1. reaction MoH(Cp)* → MoH* + (Cp)* on Mo(321): rev-vdW-DF2 (remark: this method missed its lab check; only an estimate, as no saddle converged) activation barrier from the adsorbed reactant 1.36 eV
2. step with initial state cyclo[C(C(C)(CH₃))CHCHC(CH₂)CHCH]* and final state cyclo[C(C(C)(CH₃))CHCC(CH₂)CHCH]* + H* on Ru (0001): r2SCAN+rVV10//rev-vdW-DF2 (remark: the same calculation in rev-vdW-DF2 missed its lab check) activation barrier from the adsorbed reactant 0.91 eV